Simulation summary

HSE06 on r2SCAN+rVV10 geometries run on antipolar o-HfO2 (100) film (Pbca, freestanding, 6 cation layers thick), indexing cell 10.0 Å × 5.2 Å × 5.0 Å, NH3 uptake of 2 per 26 Å² per side (remark: not checked against measurements) finished: specific surface energy (mean of both faces, relative to the crystal and free NH3 at 0 K) = 0.82 J m⁻², E_rel w.r.t. monoclinic P21/c bulk and NH3(g) at 0 K = 282.0 meV per cation, energy of the uncleaved crystal above the bulk monoclinic phase (space group P21/c) = 57.8 meV per cation, mean NH3 uptake energy per molecule, relative to the adsorbate-free film (negative if downhill) = -0.928 eV
HSE06 on r2SCAN+rVV10 geometries run on M-phase (P21/c) Hf0.5Zr0.5O2 (001) film with 6 layers of metal ions and vacuum on both sides, 1 × (2 N replacing 3 O) per 27 Å² on each of the two faces, Hf planes alternating with Zr planes (remark: not checked against measurements) finished: specific surface energy (mean of both faces, relative to the crystal and free NH3 and H2O at 0 K) = 4.61 J m⁻², formation energy relative to bulk monoclinic P21/c and gas-phase NH3 and H2O at 0 K = 1277.1 meV per cation, energy of the uncleaved crystal above the bulk monoclinic phase (space group P21/c) = 0.1 meV per cation, energy to replace 3 O of the bare film with 2 N, using NH3 and producing H2O (negative if favored) = 5.104 eV, magnitude of the vacuum-level step across the film = 0.10 eV, change in ionization potential relative to the bare film (from the bulk VBM, averaged over both surfaces) = 0.34 eV